Bi2Re3O12 [I4/mmm] was studied in DFT-r2SCAN, where its strain at the best match to cubic LaAlO3(001) that keeps its symmetry equals 0.70 %, its smallest cell that fits cubic LaAlO3(001) within 2% equals 14 Å², its strain at the best simple match to cubic LaAlO3(001) that keeps its symmetry equals 0.70 % and its strain at the best simple match to cubic LaAlO3(001) equals 0.7 %.